DFT results

crystal & space group & functional & result \\
\hline
titanium(III) fluoride & #15 & r2SCAN+U & electrons per atom (filled shells, Ti 3d) 1.9; band centre from the valence band top (filled shells, Ti 3d) -3.63 eV; electrons per atom (filled shells, F 2p) 5.6; band centre from the valence band top (filled shells, F 2p) -5.87 eV \\
Rb$_3$CdB$_5$O$_{10}$ & #14 & r²SCAN & electrons per atom (filled shells, O 2p) 5.0; band centre from the valence band top (filled shells, O 2p) -2.64 eV \\
NbRhGa & #187 & r²SCAN & electrons per atom (filled shells, Nb 4d) 4.2; band centre from the Fermi level (filled shells, Nb 4d) -2.37 eV; electrons per atom (filled shells, Rh 4d) 8.2; band centre from the Fermi level (filled shells, Rh 4d) -2.89 eV; electrons per atom (filled shells, Ga 4s) 1.1; band centre from the Fermi level (filled shells, Ga 4s) -7.06 eV \\
La$_2$Ir$_4$SnGe$_3$ & #115 & r²SCAN & electrons per atom (filled shells, Sn 5s) 1.3; band centre from the Fermi level (filled shells, Sn 5s) -8.18 eV; electrons per atom (filled shells, Sn 5p) 2.5; band centre from the Fermi level (filled shells, Sn 5p) -3.90 eV; electrons per atom (filled shells, Ge 4s) 1.4; band centre from the Fermi level (filled shells, Ge 4s) -9.38 eV \\
Y$_3$InP & #62 & r2SCAN+rVV10 & electrons per atom (filled shells, Y 4d) 2.0; band centre from the Fermi level (filled shells, Y 4d) -1.87 eV; electrons per atom (filled shells, In 5s) 1.2; band centre from the Fermi level (filled shells, In 5s) -5.41 eV; electrons per atom (filled shells, In 5p) 2.6; band centre from the Fermi level (filled shells, In 5p) -1.31 eV \\
K2VSe3 & P-1 & r2SCAN+rVV10 & electrons per atom (filled shells, K 3p) 6.0; band centre from the valence band top (filled shells, K 3p) -13.87 eV; electrons per atom (filled shells, V 3d) 3.8; band centre from the valence band top (filled shells, V 3d) -2.20 eV; electrons per atom (filled shells, Se 4p) 4.8; band centre from the valence band top (filled shells, Se 4p) -2.38 eV \\
CoPtCu & P4/nmm & r²SCAN & electrons per atom (filled shells, Co 3d) 7.7; band centre from the Fermi level (filled shells, Co 3d) -2.86 eV; electrons per atom (filled shells, Pt 5d) 9.1; band centre from the Fermi level (filled shells, Pt 5d) -3.63 eV; electrons per atom (filled shells, Cu 3d) 9.8; band centre from the Fermi level (filled shells, Cu 3d) -2.68 eV \\
CsCaTmBr6 & P312 & r2SCAN+rVV10 & electrons per atom (filled shells, Cs 5p) 6.0; band centre from the valence band top (filled shells, Cs 5p) -6.14 eV; electrons per atom (filled shells, Tm 5d) 1.7; electrons per atom (filled shells, Br 4p) 5.6; band centre from the valence band top (filled shells, Br 4p) -0.89 eV \\
MgZrCo & Cmcm & r²SCAN & electrons per atom (filled shells, Zr 4d) 3.3; band centre from the Fermi level (filled shells, Zr 4d) -2.03 eV; electrons per atom (filled shells, Co 3d) 7.9; band centre from the Fermi level (filled shells, Co 3d) -1.83 eV \\
Na$_2$GaAlO$_4$ & #82 & r²SCAN & electrons per atom (filled shells, O 2p) 5.2; band centre from the valence band top (filled shells, O 2p) -1.42 eV \\
SrLa$_{14}$Mg & #123 & r²SCAN & electrons per atom (filled shells, La 5d) 2.4; band centre from the Fermi level (filled shells, La 5d) -0.85 eV; electrons per atom (filled shells, La 4f) 0.1; band centre from the Fermi level (filled shells, La 4f) -0.55 eV \\
Ti2Pd3Cu4 & C2/m & r²SCAN & electrons per atom (filled shells, Ti 3d) 2.8; band centre from the Fermi level (filled shells, Ti 3d) -2.52 eV; electrons per atom (filled shells, Pd 4d) 9.3; band centre from the Fermi level (filled shells, Pd 4d) -3.77 eV; electrons per atom (filled shells, Cu 3d) 9.7; band centre from the Fermi level (filled shells, Cu 3d) -3.16 eV \\
Tl$_2$InUTe$_4$ & #10 & r2SCAN+rVV10 & electrons per atom (filled shells, Tl 6s) 1.9; band centre from the Fermi level (filled shells, Tl 6s) -5.29 eV; electrons per atom (filled shells, Tl 6p) 1.1; electrons per atom (filled shells, In 5s) 1.3; band centre from the Fermi level (filled shells, In 5s) -5.37 eV; electrons per atom (filled shells, In 5p) 1.6 \\
CsCl-type lead sulphide & - & r²SCAN & electrons per atom (filled shells, Pb 6s) 1.9; band centre from the Fermi level (filled shells, Pb 6s) -7.38 eV; electrons per atom (filled shells, Pb 6p) 1.5; electrons per atom (filled shells, S 3p) 4.7; band centre from the Fermi level (filled shells, S 3p) -1.90 eV \\
K$_2$WOCl$_5$ & #107 & r2SCAN+U+rVV10 & electrons per atom (filled shells, K 3p) 6.0; band centre from the valence band top (filled shells, K 3p) -12.23 eV; electrons per atom (filled shells, W 5d) 3.6; band centre from the valence band top (filled shells, W 5d) -3.82 eV; electrons per atom (filled shells, O 2p) 4.6; band centre from the valence band top (filled shells, O 2p) -3.49 eV \\
Li$_2$CuRhF$_8$ & #65 & r2SCAN+U & electrons per atom (filled shells, Cu 3d) 9.1; band centre from the valence band top (filled shells, Cu 3d) -2.94 eV; electrons per atom (filled shells, Rh 4d) 6.6; band centre from the valence band top (filled shells, Rh 4d) -3.39 eV; electrons per atom (filled shells, F 2p) 5.6; band centre from the valence band top (filled shells, F 2p) -3.54 eV \\